DFT results

zinc-blende gallium(III) antimonide(110) in F-43m, 17.3-Å-thick slab | MACE-MPA-0 (machine-learned potential) | E_surf: 0.43 J m⁻²
GaAlPSb in R3m, (11-20) surface, 4.1 Å film | PBEsol | ionisation energy: 5.41 eV
tetragonal ordered SrTi0.5Zr0.5O3 in P4/mcc | PBEsol (remark: doubtful) | electron effective mass m*: 0.79 m_0
ordered Sn0.5Ge0.5Te2, atomically thin sheet | r2SCAN | electronic density of states near the Fermi level (within about 0.4 eV): 0.526 states/eV per atom